Q: What does r2SCAN give for a sulfur dopant on a nitrogen site (S$_\text{N}$) (next to 3 Sc and 3 Ti) in triclinic Sc$_2$Ti$_2$N$_3$ [P$\bar{1}$, no. 2] (1 in 15)?
A: The average DOS within approximately ±0.4 eV of the Fermi level is 0.391 states/eV per atom.

Task: estimate the PBEsol result for tetragonal Y$_2$FeAl$_2$Ga$_4$ [I4/mmm, no. 139].
Answer: average DOS within approximately ±0.4 eV of the Fermi level 0.474 states/eV per atom, spin polarization around the Fermi energy -36.57 %, largest local spin magnetic moment μ$_{spin}$ 1.417 Bohr magnetons, magnetocrystalline anisotropy energy (positive for an easy axis) -0.006 meV per atom, K$_{MCA}$ (> 0 for an easy axis) -0.053 MJ/m³ and orbital magnetic moment of the most magnetic element 0.068 Bohr magnetons